Simulation summary

4H-carborundum (initialized in form 1 of P63mc) was studied in GGA-PBE, where its relative energy E_rel (reference: R3m structure) equals -0.18 meV/atom.